First-principles data

AgAu₃In (P2₁/m) / r²SCAN / shear elastic modulus 17 GPa / Young's modulus E 49 GPa
NiOsO₄ (Cmmm) / r²SCAN / bulk modulus B 198 GPa
InAl2P3 (Cc) / r²SCAN / volumetric mass density 3.28 g/cm^3 / E_compound − E_competing phases 3 meV/atom / cohesive energy 3.91 eV atom⁻¹
K₆MnS₄ (P6₃mc) / r²SCAN / maximum on-site magnetic moment 4.21 μB / μ_0M_s 0.00 T / lowest energy among non-FM spin configurations, referenced to FM -1 meV per magnetic atom